According to RPBE on r2SCAN geometries, dissolved Ge in Al₃Ti (I4/mmm, no. 139) (rich conditions defined by equilibrium with the elemental solids or by vacancy formation energies falling to zero, other intermetallic or compound phases disregarded) (remark: the same calculation in r2SCAN missed its lab check; this route is in doubt) has an equilibrium activation energy of diffusion by Al vacancies, from its most stable site (Ti-rich) of 2.57 eV and an equilibrium activation energy of diffusion by Al vacancies, from its most stable site (Al-rich) of 3.09 eV.
At the r2SCAN meta-GGA level, dissolved Mo in Al₂Cu (I4/mcm, no. 140) (rich conditions defined by equilibrium with the elemental solids or by vacancy formation energies falling to zero, other intermetallic or compound phases disregarded) (remark: this method missed its lab check) shows an equilibrium activation energy of diffusion by Al vacancies, from its most stable site (Cu-rich) of 2.05 eV and an equilibrium activation energy of diffusion by Al vacancies, from its most stable site (Al-rich) of 2.28 eV.